Q: What does HSE06 give for Ge_O (site 3 of 5) in y-YPS (sublattice concentration 1/28)?
A: The computed maximum gap around the Fermi energy is 1.884 eV and the computed HOMO-LUMO energy gap ΔEHL is 1.683 eV.

Task: estimate the r2SCAN result for a B dopant on a Zn site in a sheet of MoZnO<sub>4</sub> (sublattice concentration 1/6).
Answer: computed maximum gap around the Fermi energy 2.624 eV and computed HOMO-LUMO energy gap ΔEHL 0.377 eV

Q: What does HSE06 give for Sn_Pb (next to 5 S and 1 Se) in orthorhombic ordered PbS₀.₇₅Se₀.₂₅ (space group Cmmm) (sublattice concentration 1/16)?
A: The computed maximum gap around the Fermi energy is 0.685 eV and the computed HOMO-LUMO energy gap ΔEHL is 0.685 eV.

Task: estimate the B1WC result for V_S× (site 4 of 8) in monoclinic ordered Cd₀.₅Zn₀.₅S₀.₈Se₀.₂ (space group Cm) (supercell of 40 atoms).
Answer: computed maximum gap around the Fermi energy 2.397 eV and computed HOMO-LUMO energy gap ΔEHL 2.397 eV

Task: estimate the HSE06 result for Au_Ag (site 2 of 2) in tetragonal LaAg₅F₈ (space group I-4m2) (sublattice concentration 1/10).
Answer: computed maximum gap around the Fermi energy 2.723 eV and computed HOMO-LUMO energy gap ΔEHL 2.723 eV

Task: estimate the CAM-B3LYP result for Hᵢ× in trigonal Na₂ThF₆ (space group P321) (supercell of 27 atoms).
Answer: computed maximum gap around the Fermi energy 8.981 eV, computed HOMO-LUMO energy gap ΔEHL 3.251 eV, net μ_spin per cell 1 μ_B and maximum local spin moment 0.370 μ_B

Task: estimate the HSE06 result for orthorhombic Cs₂LiPO₄ (space group Cmc2₁).
Answer: computed maximum gap around the Fermi energy 6.296 eV and computed HOMO-LUMO energy gap ΔEHL 6.296 eV

In experiments on undoped Cu2ZnGeS4 (stannite, I-42m), the band gap is 2.25 eV (300 K, direct).
Task: estimate the LDA result for Nb substituting for Zn in stannite Cu2ZnGeS4 (space group I-42m) (1 in 5).
Answer: computed maximum gap around the Fermi energy 0.357 eV and computed HOMO-LUMO energy gap ΔEHL 0.000 eV

Task: estimate the HSE06 result for V_F× (site 2 of 3) in orthorhombic FrY₂F₇ (space group Cmmm) (supercell of 30 atoms).
Answer: computed maximum gap around the Fermi energy 5.659 eV, computed HOMO-LUMO energy gap ΔEHL 1.609 eV, net μ_spin per cell 1 μ_B and maximum local spin moment 0.049 μ_B

Task: estimate the HSE06 result for Rb2Cd2OSe2 (space group C2/m).
Answer: computed maximum gap around the Fermi energy 2.409 eV and computed HOMO-LUMO energy gap ΔEHL 2.409 eV

As measured, AgAlSe2 (I-42d) has a band gap of 2.55 eV (chalcopyrite).
Task: estimate the LDA result for chalcopyrite silver aluminium diselenide.
Answer: computed maximum gap around the Fermi energy 1.032 eV and computed HOMO-LUMO energy gap ΔEHL 1.032 eV

Q: What does rev-vdW-DF2 give for S_O (next to 2 Ca, 1 La and 1 Nb) in rhombohedral Ca₂LaNbO₆ (space group R3) (sublattice concentration 1/18)?
A: The computed maximum gap around the Fermi energy is 2.931 eV and the computed HOMO-LUMO energy gap ΔEHL is 2.931 eV.